PBEsol on rescaled r2SCAN geometries gives an additional S atom in a-TaN (mean over configurations, site fraction ½ on the most stable site, ideal triplet S$_{2}$ gas reservoir) (remark: not checked against measurements; the glass itself settled at a site, which makes this unsure; a most stable site has a host atom moved to another place, and a lower one may have been missed; a cell of the glass isn't fully settled; a learned potential made the glass) a log10 of the gas pressure in bar at 25 °C of -64.8, a log10 of the gas pressure in bar at 100 °C of -49.7 and a log10 of the gas pressure in bar at 400 °C of -23.2. DFT-HSE06 gives a defect pair of a Mg-for-Hf substitution and a Zr-for-Hf substitution in monoclinic hafnium(IV) oxide (space group P2$_{1}$/c) (charge -1, spin 1/2, about C1 symmetry, nucleus: O with 2 Hf at 2.16 to 2.23 Å and 1 Mg at 2.17 Å, with the most spin) (remark: this charge is never the stable one) a smallest-magnitude principal value of the ¹⁷O hyperfine tensor of 82.4 MHz, a principal component of A(¹⁷O) with the second-largest magnitude of 83.0 MHz, a principal component of A(¹⁷O) with the largest absolute value of -299 MHz and a core-polarization contribution to the ¹⁷O isotropic hyperfine coupling constant of 108 MHz. RPBE//rev-vdW-DF2 predicts that the reaction SiH2I2* → SiH2I* + I* on Si-terminated NiSi2(111) precovered with 5.2 CH2CHCH2 per nm² (1.15 nm² cell) (remark: the surface itself rearranges; the layer has a lower arrangement that the search missed; the barrier may be too high, as the path starts above the reactants' lowest state; the layer rearranges into a higher form than its reference, and a lower one may exist; the search may have missed a lower arrangement of the layer; only an estimate, as no saddle converged) has a reverse E$_{a}$ relative to isolated adsorbed products of 1.72 eV. DFT-r2SCAN gives an O atom (bonded to 2 Ga and 1 Zn; 4.00 Å from the defect) at an O vacancy (charge 0; the missing O was bonded to 2 In, 1 Ga and 1 Zn; nearest metals Zn at 1.7 Å, Ga at 1.7 Å, In at 2.4 Å, In at 2.4 Å and Ga at 3.3 Å) in a-In–Ga–Zn–O with cation ratio In:Ga:Zn = 4:1:1 (remark: not checked against measurements; a learned potential made the glass; with the core hole its sign may differ) an initial-state O 1s core-level binding energy shift relative to the O average in the defect-free film of 0.33 eV and an initial-state oxygen 1s core-electron binding energy minus that of the same atom without the defect of -0.01 eV. DFT-r2SCAN gives a free-standing 0.65 nm diameter [110] nanowire of Ta2Si (space group I4/mcm) (18 atoms per repeat, as Ta12Si6, 300 K, current along the wire) (remark: not checked against measurements; magnetic here, unlike the bulk, perhaps spuriously) a Sharvin conductance at a Fermi-level offset of -0.2 eV of 0.996 G₀, a Sharvin conductance at a Fermi-level offset of -0.1 eV of 0.893 G₀, a Sharvin conductance at a Fermi-level offset of +0.1 eV of 1.12 G₀ and a Sharvin conductance at a Fermi-level offset of +0.2 eV of 2.76 G₀. HISS gives an N dangling bond (backed by three Ga) with S in place of the N near the interface of SiO2 on the polar faces of GaN (1.1 Å into the GaN from interface 2, the N face, (000-1), of GaN against SiO2) (remark: one site in one model; the defect moves or rebonds away from this site; the same calculation in HSE06 missed its lab check) an E$_{t}$ − E$_{v}$ (+2/0), GaN of 1.29 eV. r2SCAN + one-dimensional multiphonon theory with HSE06 coupling gives an Ag-for-Si substitution in 3C-carborundum (space group F$\bar{4}$3m) (μ$_{tot}$(q = +1) = 2 μB, μ$_{tot}$(q = 0) = 3 μB) (remark: the carrier changes its orbital on the way; from an extrapolated curve; such values missed their lab check badly, and real capture can be far faster) a hole-capture cross section of the 0 charge state at 300 K, direct multiphonon process of 1.7e-15 cm². PBEsol on HSE06 geometries gives a defect pair of a C-for-N substitution and a C-for-N substitution in AlN (aluminium nitride) (charge -1, spin 1/2, about Cs symmetry, nucleus: Al with 3 N at 1.90 to 1.91 Å and 1 C at 1.96 Å, 4.71 Å from the atom with the most spin) (remark: the isotropic part lacks core polarization) a ²⁷Al isotropic hyperfine coupling constant of 61.9 MHz and an axial part b of the aluminum-27 hyperfine interaction (A∥ = A$_{iso}$ + 2b) of 9.75 MHz. r2SCAN+rVV10 gives the reaction C=C + HCl → C(Cl)-CH of one molecule with one C=C bond in a-C:H (36 at.% H, C$_{96}$H$_{54}$) (at one 1.37 Å bond picked for a low product, with the attacked C bonded to 1 H and 2 C, and the double bond's other C to 3 C at angles of 108° and 127° to the bond) (remark: the glass is a bond-switching model; other bonds change too; the molecule is no longer intact at the start) a ZPE correction to the energy of the reactant complex (relative to the isolated molecule and pristine glass) of 0.13 eV. DFT-r2SCAN predicts that a Ga atom (bonded to 4 O; 3.41 Å from the defect) at an O vacancy holding one H (charge -1; as H on metal; the missing O was bonded to 3 Ga; nearest metals Ga at 1.6 Å, Ga at 2.1 Å, Ga at 2.2 Å, Zn at 3.2 Å and Ga at 3.6 Å) in amorphous Ga-Zn oxide (Ga:Zn = 5:1) (remark: such values missed their lab check; a learned potential made the glass; metals trap two of the electrons) has a ⁷¹Ga quadrupole coupling C_Q (eQV_zz/h) of -21.8 MHz and an asymmetry η$_{Q}$ of the quadrupole coupling tensor of 0.52. RPBE//rev-vdW-DF2 gives SiH$_{4}$* → SiH$_{3}$* + H* over Si-terminated CoSi$_{2}$(111) in the presence of 0.7 iPr-DAD per nm² (1.49 nm² cell, iPr-dad: 1,4-diisopropyl-1,4-diazabutadiene) (remark: DFT didn't follow the whole path) a reverse E$_{a}$ relative to isolated adsorbed products of 1.27 eV and a transition-state energy relative to the gas-phase reactant of 0.56 eV. HSE06-D3(BJ)//r2SCAN+rVV10 predicts that the reaction Si(SiH3)4(g) + H* → Si(SiH3)3* + SiH4(g) (exchange with a surface group; the two bonds swap partners) at a surface Ge atom on Ge(001)-(2×1):H (A = 2.56 nm² per surface cell) (remark: not checked against measurements) has an adsorption energy before reaction (negative if bound) of -0.82 eV and a reaction energy ΔE, separated reactants → separated products of -0.99 eV. LAK on r2SCAN geometries predicts that a Ga atom (neighbours O at 1.81, 1.88 and 1.93 Å; nearest metal Ga at 2.79 Å; 1.62 Å from the defect) with the most spin in its sphere at an O vacancy with one H 3.0 Å away (charge 0; as H on metal; the missing O was bonded to 3 Ga; the metals nearest to the vacant site are Ga at 1.6 Å, Ga at 1.8 Å, Ga at 2.2 Å, Ga at 3.5 Å and Ga at 3.5 Å) in amorphous InGaO_x (In/Ga = 1/5) (remark: a learned potential made the glass; this form is never the stable one in HSE06) has a l = 0 component of the spin population in the atom's PAW augmentation sphere of 0.107 electrons, an atomic p spin population (PAW sphere) of 0.106 electrons and a d contribution to the atomic spin moment inside the PAW sphere of 0.011 electrons. r2SCAN ΔSCF on r2SCAN+rVV10 geometries predicts that an N atom (bonded to 2 C and Zr, and to Si of the surface) of intact adsorbed Zr(NMe2)4 on Si(100)-(2×1), with one F on each dimer atom (coverage 0.85 per nm²) (remark: not checked against measurements; at best metastable, as a reacted form is lower) has a N 1s BE shift vs. N bonded to 2 C and Zr in TDMAZ vapor of 2.15 eV, an initial-state N 1s binding-energy shift vs. N bound to 2 C and Zr in Zr(NMe2)4(g) of 3.55 eV and a final-state (screening) part of the N 1s shift relative to N bonded to 2 C and Zr in gaseous Zr(NMe2)4 of -1.40 eV. DFT (LDA) predicts that sodium and boron co-doped zinc blende ZnO, 16.7 at.% Na and 16.7 at.% B on the cation sublattice (zero stress, one Zn$_{32}$Na$_{8}$B$_{8}$O$_{48}$ special quasirandom structure (SQS)) (remark: not checked against measurements) has a cell parameter a of 4.427 Å. LAK on r2SCAN geometries predicts that the nearest metal to an H on metal at an O vacancy holding two H (charge 0) in amorphous In-Zn oxide (In:Zn = 5:1) (remark: such values missed their lab check, which had only other elements; a learned potential made the glass; some sites aren't minima in HSE06; some sites include a lasting rearrangement of the glass) has a mean magnitude of the ¹¹⁵In quadrupolar coupling constant C_Q over 12 sites where that atom is In of 256 MHz, a ¹¹⁵In quadrupole coupling e²qQ/h (C_Q), smallest magnitude among 12 sites occupied by In of 136 MHz, a ¹¹⁵In nuclear quadrupole coupling constant C_Q (absolute value, maximum over 12 indium sites) of 398 MHz, a 1σ scatter of absolute ¹¹⁵In C_Q values over 12 sites occupied by In of 82 MHz, a mean ¹¹⁵In abs(C_Q), 6 sites bonded to 4 O and 1 H of 265 MHz and a mean ¹¹⁵In abs(C_Q), 3 sites bonded to 5 O and 1 H of 303 MHz.